Calculations on S_i at the 71° mixed 1/2⟨111⟩ dislocation in cubic elemental tantalum (#229) (Burgers vector 1/2⟨111⟩, line along ⟨111⟩, glide plane (110), one defect per 8.5 Å of line) with PBEsol (remark: the same calculation in r2SCAN missed its lab check) yield a segregation energy to the dislocation, sign chosen so that positive means attraction of 1.59 eV.
Calculations on the product complex of the gas-phase protolysis SiF3NH2 + NH3 → SiF2(NH2)2 + HF (singlet) with ωB97X-D3(BJ) yield a ΔS(298 K, 1 bar) relative to separated reactants of -141.2 J/(mol K) and a net charge of the first reactant fragment from Hirshfeld population analysis of -0.15 e.